Simulation summary

Ba5Ru3O12 in Pnma | DFT (r2SCAN) | magnetic moment 0.00 Bohr magnetons per atom
VGe2 in Fddd | DFT (r2SCAN) | magnetic moment 0.06 Bohr magnetons per atom
Mn2I3Br in P3m1 | r2SCAN+U+rVV10 | magnetic moment 0.00 Bohr magnetons per atom
Sr2UO4 in Pbam | r2SCAN+U | magnetic moment 0.00 Bohr magnetons per atom
RhPd14Zn in Amm2 | DFT (r2SCAN) | magnetic moment 0.38 Bohr magnetons per atom
Ni8P in I4/mmm | DFT (r2SCAN) | magnetic moment 0.45 Bohr magnetons per atom
double perovskite Sr2YMoO6 | r2SCAN+U | magnetic moment 0.10 Bohr magnetons per atom
Mn6Fe6GeSi3 in R-3m | DFT (r2SCAN) | magnetic moment 0.00 Bohr magnetons per atom